Formula; Symmetry; System; Method; Remark; Result
orthorhombic Zr3AlS; Cmcm; neutral Al(Zr) (15-fold site), 30-atom supercell, elemental reference states; optB88-vdW; doubtful: it includes the strain energy of another functional's geometry; formation energy 1.56 eV
tetragonal Sc2Mn2CSi2; I4/mmm; -; r2SCAN meta-GGA; -; "density of states within about 0.2 eV of the Fermi level 0.648 states/eV per atom; spin polarisation near the Fermi level -23.01 %; largest spin moment on one atom 3.113 μB"
Ca2SnO4; Pbam; Mg substituting for Ca, 1 in 8; HSE06 hybrid DFT; doubtful: it includes the strain energy of another functional's geometry; substitution energy 1.24 eV
monoclinic PtNb2S4Se2; C2/m; ultrathin sheet, thickness 1 layer; r2SCAN+SOC; doubtful: it includes the strain energy of another functional's geometry; formation energy -0.92 eV per atom